Computed values

Crystal, Symmetry, Method, Ba 5d partial density of states at the Fermi level per eV per Ba atom, Ag 4d partial density of states at the Fermi level per eV per Ag atom, Au 5d partial density of states at the Fermi level per eV per Au atom, Sn 5s partial density of states at the Fermi level per eV per Sn atom, Sn 5p partial density of states at the Fermi level per eV per Sn atom
BaAgAuSn2, I-4m2, r2SCAN meta-GGA, 0.40, 0.064, 0.092, 0.045, 0.46